CsBePO₄ (cesium beryllium phosphate) [Pnma, No. 62] by DFT (r2SCAN) → electronic contribution to the dielectric constant 2.63
CsScS2 [P63/mmc] by DFT (r2SCAN) → electronic contribution to the dielectric constant 5.37